Calculated properties

1. YCoGa (space group Pnma, orthorhombic), no spin: r2SCAN formation energy per atom -0.37 eV atom⁻¹
2. KEuNb2O6 (space group Imm2, orthorhombic): r2SCAN formation energy per atom -2.96 eV atom⁻¹
3. MnCoSi2 (space group Pmn21, orthorhombic): PBE formation energy per atom -0.37 eV atom⁻¹
4. K5NaP2 (space group Pmmn, orthorhombic): r²SCAN+rVV10 formation energy per atom -0.38 eV atom⁻¹
5. BaAgP (space group I41md): PBEsol formation energy per atom -0.76 eV atom⁻¹
6. Rb2CuBeBr6 (space group P21/m, monoclinic): r²SCAN+rVV10 formation energy per atom -1.29 eV atom⁻¹
7. GdCu3 (space group Cmcm, orthorhombic): PBE formation energy per atom -0.20 eV atom⁻¹
8. Tl2LaBr5 (space group Pbam, orthorhombic): PBE formation energy per atom -1.44 eV atom⁻¹
9. La2MnPoO6 (space group Fm-3m, cubic): PBE+U formation energy per atom -2.28 eV atom⁻¹
10. RbSn2Cl5 (space group I4/mcm, tetragonal): r²SCAN+rVV10 formation energy per atom -1.53 eV atom⁻¹
11. LiIrF4 (space group P21212, orthorhombic): r²SCAN+U formation energy per atom -2.10 eV atom⁻¹
12. KCr3O8 (space group P-3m1, trigonal): r2SCAN formation energy per atom -2.05 eV atom⁻¹
13. BaCr2Bi2 (space group I4/mmm): r²SCAN+rVV10 formation energy per atom -0.31 eV atom⁻¹
14. KCu3S2 (space group P-3m1, trigonal): r²SCAN+rVV10 formation energy per atom -0.56 eV atom⁻¹
15. LiBi3O4Cl2 (space group Amm2): r²SCAN+rVV10 formation energy per atom -1.60 eV atom⁻¹
16. CsNa4Au (space group I4/mcm): r2SCAN formation energy per atom -0.10 eV atom⁻¹